Calculations on Sr3P2H4 (space group C2/m, #12) with r²SCAN+rVV10 yield a cohesive energy (E_coh) of 3.26 eV per atom.
Calculations on AlCu14Sc (space group Pmm2, #25) with r2SCAN yield a cohesive energy (E_coh) of 3.96 eV per atom and a D(EF) of 0.296 per eV per atom.
Calculations on Al23GdGeSi5O48 (space group Pm, #6) with r2SCAN yield a cohesive energy (E_coh) of 6.36 eV per atom.